Calculated properties

Q: What does perturbation theory (r²SCAN) give for BeAl₂SiN₄ (Pc) (temperature: 900, bands: hse06, carriers: holes, doping: 19)?
A: The ion-clamped dielectric constant passed to AMSET is 4.2.

Task: estimate the perturbation theory (r²SCAN) result for Hg2CdZnS4 (I-4) (temperature: 600, bands: hse06, carriers: electrons, doping: 19).
Answer: ion-clamped dielectric constant passed to AMSET 7.2

Q: What does perturbation theory (r²SCAN+U) give for NaNiIO₆ (P312)?
A: The ion-clamped dielectric constant passed to AMSET is 4.8.

Q: What does perturbation theory (r²SCAN) give for ZnAlBS₄ (I-4)?
A: The ion-clamped dielectric constant passed to AMSET is 5.2.

Task: estimate the perturbation theory (r²SCAN) result for AgZn₂GaTe₄ (I-42m).
Answer: ion-clamped dielectric constant passed to AMSET 8.8

Task: estimate the perturbation theory (r²SCAN) result for CsZn₄P₃ (P4/mmm).
Answer: ion-clamped dielectric constant passed to AMSET 8.7

Q: What does perturbation theory (r²SCAN) give for Sr3GeBr2 (C2/m) (temperature: 600, bands: hse06, carriers: holes, doping: 19)?
A: The ion-clamped dielectric constant passed to AMSET is 7.0.

Q: What does perturbation theory (r²SCAN) give for CdI2-type silicon(IV) sulfide?
A: The ion-clamped dielectric constant passed to AMSET is 6.2.

Q: What does perturbation theory (r²SCAN) give for Sc₂GeTe₄ (C2/m) (temperature: 300, bands: hse06, carriers: holes, doping: 19)?
A: The ion-clamped dielectric constant passed to AMSET is 13.9.

Q: What does perturbation theory (r²SCAN) give for orthorhombic germanium(II) sulfide?
A: The ion-clamped dielectric constant passed to AMSET is 10.3.

Task: estimate the perturbation theory (r²SCAN) result for Ag₂MgSiSe₄ (I-4).
Answer: ion-clamped dielectric constant passed to AMSET 6.2

Task: estimate the perturbation theory (r²SCAN) result for ordered Mg₀.₇₅Zn₀.₂₅Te (I-42m) (temperature: 600, bands: hse06, carriers: electrons, doping: 19).
Answer: ion-clamped dielectric constant passed to AMSET 5.5